Simulation summary

Task: estimate the DFT (r2SCAN) result for Nb2Se3 [No. 11] (biaxially strained by +1.2% in the (100) plane).
Answer: longest Se–X distance (X = first-shell neighbor) 3.064 angstrom and (100) out-of-plane strain -0.720 %

Q: What does DFT (PBEsol) give for ordered PbCd2Se1.5Te1.5 [No. 8] (at p = 1.5 GPa)?
A: The longest Se–X distance (X = first-shell neighbor) is 2.825 angstrom and the volume change is -4.627 %.

Task: estimate the r²SCAN+D3(BJ) result for ordered Hf0.25Zr0.25Ti0.5SSe [No. 12] (at p = 3 GPa).
Answer: longest Se–X distance (X = first-shell neighbor) 2.639 angstrom and volume change -6.904 %

Q: What does HSE06+D3 give for In2Ga4Te5Se [No. 8] (biaxially strained by +1.5% in the (010) plane)?
A: The longest Se–X distance (X = first-shell neighbor) is 2.664 angstrom and the (010) out-of-plane strain is -0.502 %.

Task: estimate the DFT (r2SCAN) result for ordered Cd0.75Hg0.25Se [No. 6] (biaxially strained by -1.2% in the (100) plane).
Answer: longest Se–X distance (X = first-shell neighbor) 2.672 angstrom and (100) out-of-plane strain 1.090 %

Q: What does r²SCAN+D3(BJ) give for C6H3F5O3Se [No. 2] (at p = 1.5 GPa)?
A: The longest Se–X distance (X = first-shell neighbor) is 1.956 angstrom and the volume change is -7.455 %.

Task: estimate the HSE06+D3 result for ordered Hf0.25Zr0.75Se3 [No. 8] (uniaxial [010] strain of -3%).
Answer: longest Se–X distance (X = first-shell neighbor) 2.880 angstrom and strain averaged over the two transverse directions 0.599 %

Q: What does HSE06+D3 give for TiSeS4 [No. 10] (biaxially strained by -2.4% in the (100) plane)?
A: The longest Se–X distance (X = first-shell neighbor) is 2.436 angstrom and the (100) out-of-plane strain is 1.232 %.

Task: estimate the r²SCAN+D3(BJ) result for LuSe5 [Cmcm].
Answer: longest Se–X distance (X = first-shell neighbor) 3.004 angstrom

Q: What does DFT (r2SCAN) give for ordered Sb2S0.5Se2.5 [No. 12] (biaxially strained by -3.6% in the (001) plane)?
A: The longest Se–X distance (X = first-shell neighbor) is 3.267 angstrom and the (001) out-of-plane strain is 2.991 %.

Q: What does r²SCAN+D3(BJ) give for C4H9NO2Se [No. 2] (uniaxial [010] strain of -0.5%)?
A: The longest Se–X distance (X = first-shell neighbor) is 1.468 angstrom and the strain averaged over the two transverse directions is 0.181 %.

Q: What does r²SCAN+D3(BJ) give for W2MoReSe8 [No. 44] (biaxially strained by +1% in the (010) plane)?
A: The longest Se–X distance (X = first-shell neighbor) is 2.583 angstrom and the (010) out-of-plane strain is -0.601 %.

Q: What does DFT (r2SCAN) give for ordered In0.75Ga0.25Te0.75Se0.25 [No. 8] (uniaxial [010] strain of +1.5%)?
A: The longest Se–X distance (X = first-shell neighbor) is 3.015 angstrom and the strain averaged over the two transverse directions is -0.507 %.

Task: estimate the r²SCAN+D3(BJ) result for PtNb2Se6 [No. 12] (biaxially strained by +1.6% in the (010) plane).
Answer: longest Se–X distance (X = first-shell neighbor) 2.765 angstrom and (010) out-of-plane strain -0.433 %

Q: What does HSE06+D3 give for SeO3 [No. 63] (at p = 4 GPa)?
A: The longest Se–X distance (X = first-shell neighbor) is 1.596 angstrom and the volume change is -24.55 %.

Task: estimate the r²SCAN+rVV10 result for ordered GeSe0.25Te0.75 [No. 26].
Answer: longest Se–X distance (X = first-shell neighbor) 2.666 angstrom

Q: What does hybrid DFT (HSE06) give for Cd2ZnSSe2 [Cmc21] (+2.4% uniaxial strain along [100])?
A: The longest Se–X distance (X = first-shell neighbor) is 2.674 angstrom and the strain averaged over the two transverse directions is -0.822 %.

Q: What does hybrid DFT (HSE06) give for CuBSSe [Cc] (-0.8% biaxial strain in the (100) plane)?
A: The longest Se–X distance (X = first-shell neighbor) is 2.082 angstrom and the (100) out-of-plane strain is 0.491 %.

Task: estimate the DFT (PBEsol) result for AsSbSeTe2 [No. 5] (at p = 3 GPa).
Answer: longest Se–X distance (X = first-shell neighbor) 2.703 angstrom and volume change -8.902 %

Q: What does DFT (r2SCAN) give for La4PtSe3 [No. 65] (uniaxial [010] strain of -0.5%)?
A: The longest Se–X distance (X = first-shell neighbor) is 3.153 angstrom and the strain averaged over the two transverse directions is 0.103 %.

Task: estimate the r²SCAN+D3(BJ) result for As4Se2S3 [No. 15] (uniaxial [100] strain of -2.4%).
Answer: longest Se–X distance (X = first-shell neighbor) 2.451 angstrom and strain averaged over the two transverse directions 0.293 %

Q: What does hybrid DFT (HSE06) give for LaSc3As4Se4 [No. 6] (biaxially strained by +2.25% in the (010) plane)?
A: The longest Se–X distance (X = first-shell neighbor) is 3.473 angstrom and the (010) out-of-plane strain is -1.433 %.

Task: estimate the DFT (r2SCAN) result for Sn3Se4 [No. 12] (biaxially strained by -2% in the (001) plane).
Answer: longest Se–X distance (X = first-shell neighbor) 3.024 angstrom and (001) out-of-plane strain 2.354 %

Q: What does r²SCAN+D3(BJ) give for C2N2Se3 [No. 62] (at p = 2 GPa)?
A: The longest Se–X distance (X = first-shell neighbor) is 2.347 angstrom and the volume change is -10.30 %.